First-principles data

Crystal  Symmetry  Case  lab value  Functional  Remark  Result
Hf4Te3SO20  Pm, No. 6  -  -  HSE06@PBE  -  theoretical band gap Eg 3.3 eV
SnSi5  P3m1, No. 156  -  -  DFT (PBEsol)  -  atomic volume 22 Å^3/atom
monoclinic Ga2S3  Cc  -  formation enthalpy = -122.8 kcal/mol (298 K)  DFT (PBE)  -  formation energy from the elements -0.7 eV/atom
L10 PtNi (110)  -  3.8 Å thick film  -  EAM (force field)  -  surface energy γ 2.6 J m-2
Ti2Ni2AlP  R3m  neutral Ti vacancy (10-fold site), 24-atom cell  -  r2SCAN meta-GGA  -  theoretical largest Eg near the Fermi energy 0.370 eV; theoretical energy separation between the highest filled and lowest empty states 0.000 eV
CoVSi (010)  Pnma, No. 62  8.8 Å thick film  -  r2SCAN meta-GGA  -  surface energy γ 3.2 J m-2
BiSbTe3  R3m, No. 160  2D slab, 1 layer thick  -  PBE+D3(BJ)  -  electron affinity χ 4.3 eV
InGaSSe  Cm  -  -  PBE0@PBE  -  theoretical smallest direct gap 2.088 eV
ordered InSe0.5S0.5  Pmn2_1, No. 31  -  -  DFT (PBE)  -  atomic volume 28 Å^3/atom
Hf3Se5S  P31m, No. 157  2D slab, 1 layer thick  -  r²SCAN+D3(BJ)  -  average nearest-neighbor distance ⟨dNN⟩ 2.606 Å; thickness between the outermost atoms 3.131 Å; lattice constant a 6.460 Å
Fe4S2TeSe  -  2D slab  -  DFT (PBE)  doubtful  work function 4.8 eV
Al2PAs  P3m1  (11-20) surface, 7.8 Å film  -  DFT-LDA  -  average nearest-neighbor distance ⟨dNN⟩ 2.345 Å; geometric slab thickness excluding atomic radii 6.472 Å; separation of the closest pair of atoms 2.296 Å
tungsten mononitride (WN)  P6_3/mmc, No. 194  (10-10) face, 9.8 Å thick film  WN (phase not stated): work function = 5 eV (capacitor top electrode material)  DFT (PBE)  -  work function 5.1 eV
Pt3SSe5  P31m, No. 157  2D slab, 1 layer thick  -  HSE06 hybrid DFT  doubtful  ionization potential 6.4 eV
Sr2TiNbO6  I4/m  La substituting for Sr, 1 in 6  -  DFT (PBEsol)  -  substitution energy E_sub -0.2 eV
face-centered cubic elemental sodium  -  -  Na (bcc, Im-3m): band gap = 0 eV (a metal, no gap)  DFT (PBEsol)  -  theoretical band gap Eg 0.0 eV